Cu2GeTe3 [Cm], B_Ge, on 1 of 5 sublattice sites by r2SCAN meta-GGA → lattice constant a 7.263 Å, lattice constant b 12.53 Å, lattice constant c 4.192 Å, mean distance from the doped site to its 4 nearest neighbours 2.332 Å, change in volume per atom -3.295 %
KReO4 [C2/c] by r2SCAN meta-GGA → lattice constant a 8.056 Å, lattice constant b 12.52 Å, lattice constant c 5.697 Å